Computed values

Within G0W0+BSE, CSe2 (Pa-3) (at 0.5 GPa) is found to have a lowest direct exciton binding energy of 1.514 eV, a lowest bright exciton energy of 2.875 eV and a BSE refractive index at 589 nm of 2.162.
Within HSE06+BSE, hexagonal N (P6_3/mmc, hexagonal) (pressurized to 0.5 GPa) is found to have a lowest direct exciton binding energy of 5.785 eV, a lowest bright exciton energy of 7.379 eV, an optical absorption threshold at 10 per micron of 7.232 eV, a reflectivity at 589 nm of 2.954 % and a RI at 589 nm of 1.415. Measurements on N2 (solid) at ambient pressure find a refractive index of 1.22 (4 K).
Within HSE06+BSE, orthorhombic ordered Cd0.25Mg0.75O (Pmm2, orthorhombic) is found to have a lowest direct exciton binding energy of 0.575 eV, a lowest bright exciton energy of 2.731 eV, a reflectivity at 589 nm of 11.40 % and a RI at 589 nm of 2.019.
In2Ti2O7 (C2/m) was studied in HSE06+BSE, where its lowest direct exciton binding energy equals 0.608 eV, its lowest bright exciton energy equals 4.276 eV and its BSE refractive index at 589 nm equals 2.161.
Within HSE06+BSE, hexagonal CmCl3 (P6_3/m, hexagonal) (strained +2.4% in shear between [11-20] and [1-100]) (remark: doubtful) is found to have a lowest direct exciton binding energy of 1.012 eV, a lowest bright exciton energy of 4.856 eV and a BSE refractive index at 589 nm of 2.018.
Within HSE06+BSE, tetragonal Ag1 F4 Y1 (P4/mmm, tetragonal) is found to have a lowest direct exciton binding energy of 2.071 eV, a reflectivity at 589 nm of 5.232 % and a RI at 589 nm of 1.593.
Within HSE06+BSE, trigonal Cs1 F6 K1 Te1 (P312, trigonal) is found to have a lowest direct exciton binding energy of 2.188 eV, a lowest bright exciton energy of 3.224 eV, an optical absorption threshold at 10 per micron of 3.160 eV, a reflectivity at 589 nm of 5.449 % and a RI at 589 nm of 1.609.
triclinic Br2 I2 Li2 Zn1 (P1, triclinic) (under uniaxial strain of +1% in the [010] direction) was studied in HSE06+BSE, where its lowest direct exciton binding energy equals 0.662 eV, its lowest bright exciton energy equals 3.884 eV and its BSE refractive index at 589 nm equals 2.051.
Within HSE06+BSE, BiFeO3 (P4mm) is found to have a lowest direct exciton binding energy of 0.382 eV.
rhombohedral Hg1 N3 O6 Tl1 (R3, rhombohedral) was studied in HSE06+BSE, where its lowest direct exciton binding energy equals 1.640 eV.
double perovskite Sr2YTaO6 was studied in HSE06+BSE, where its lowest direct exciton binding energy equals 0.753 eV, its lowest bright exciton energy equals 4.976 eV and its BSE refractive index at 589 nm equals 2.114.
Within HSE06+BSE, orthorhombic O2 S1 (Aea2, orthorhombic) (under uniaxial strain of +1.6% in the [100] direction) is found to have a lowest direct exciton binding energy of 4.144 eV, a lowest bright exciton energy of 3.659 eV and an optical absorption threshold at 10 per micron of 3.622 eV.
trigonal F6 Ge1 Zn1 (P-31c, trigonal) was studied in HSE06+BSE, where its lowest direct exciton binding energy equals 1.481 eV, its reflectivity at 589 nm equals 4.879 % and its RI at 589 nm equals 1.567.
orthorhombic O2 Se1 (Pmc2_1, orthorhombic) ((010) biaxial strain, ε = +1%) was studied in HSE06+BSE, where its lowest direct exciton binding energy equals 1.199 eV, its lowest bright exciton energy equals 4.196 eV, its optical absorption threshold at 10 per micron equals 4.028 eV, its reflectivity at 589 nm equals 13.02 % and its RI at 589 nm equals 2.129. As measured, unstrained O2 Se1 (P42/mbc) has a refractive index of 1.76 (at 589 nm).
Within G0W0+BSE, a freestanding sheet of Mo2 S6 W1 is found to have a lowest direct exciton binding energy of 0.518 eV and a lowest bright exciton energy of 2.126 eV.
rhombohedral O6 Sc1 Y3 (R3, rhombohedral) (under uniaxial strain of +1.6% in the [0001] direction) was studied in HSE06+BSE, where its lowest direct exciton binding energy equals 0.867 eV, its lowest bright exciton energy equals 5.641 eV and its BSE refractive index at 589 nm equals 2.078.
β-Li3TaO4 (under uniaxial strain of +2% in the [001] direction) was studied in HSE06+BSE, where its lowest direct exciton binding energy equals 1.256 eV, its lowest bright exciton energy equals 5.025 eV and its BSE refractive index at 589 nm equals 2.013.
Within HSE06+BSE, cubic H1 Na3 Se1 (Pm-3m, cubic) is found to have a lowest direct exciton binding energy of 0.359 eV, a lowest bright exciton energy of 3.646 eV and a BSE refractive index at 589 nm of 2.407.
monoclinic O4 Si1 Ti1 (P2_1, monoclinic) was studied in HSE06+BSE, where its lowest direct exciton binding energy equals 1.419 eV, its lowest bright exciton energy equals 4.025 eV and its BSE refractive index at 589 nm equals 1.732.
Within HSE06+BSE, orthorhombic Al1 N3 W1 (Pmc2_1, orthorhombic) is found to have a lowest direct exciton binding energy of 0.466 eV and a lowest bright exciton energy of 2.161 eV.
Within HSE06+BSE, Kr (Im-3m) (at 1.5 GPa) is found to have a lowest direct exciton binding energy of 1.361 eV, a lowest bright exciton energy of 7.421 eV and a BSE refractive index at 589 nm of 1.597. Experiment gives Kr (solid, Fm-3m) at ambient pressure an exciton binding energy of 1.5 eV (Frenkel exciton, gap minus lowest exciton energy) and a refractive index of 1.346 (at 546.1 nm, solid at the triple point).
Within HSE06+BSE, orthorhombic F1 H1 Mg1 (Cmmm, orthorhombic) is found to have a lowest direct exciton binding energy of 0.839 eV and a BSE refractive index at 589 nm of 1.712.
monoclinic Hf2 O8 Si1 Ti1 (P2/m, monoclinic) (pressurized to 9 GPa) was studied in HSE06+BSE, where its lowest direct exciton binding energy equals 0.539 eV and its BSE refractive index at 589 nm equals 2.198.
monoclinic La2 O7 Si2 (C2/m, monoclinic) was studied in HSE06+BSE (remark: doubtful), where its lowest direct exciton binding energy equals 0.843 eV and its BSE refractive index at 589 nm equals 1.835. Measurements on La2 O7 Si2 (phase not stated) find a refractive index of 1.762 (at 589 nm, greatest principal value).